DFT results

[r²SCAN] Pb2Zn2Se3Te (Cm): average distance from the Pb site to its 4 nearest neighbors = 3.062 angstrom
[LDA] Sr2ZnAl7 intermetallic (P-4m2): density of states within about 0.2 eV of the Fermi energy = 0.223 states/eV per atom
[r²SCAN] GaZrCN (R3m) (remark: doubtful): hole effective mass mh* harmonically averaged over directions = 0.319 mₑ
[SevenNet-0 (machine-learned potential)] indium gallium aluminum nitride InGaAlN3 (Cm): lowest optical phonon frequency at Γ (imaginary shown as negative) = 134.6 1/cm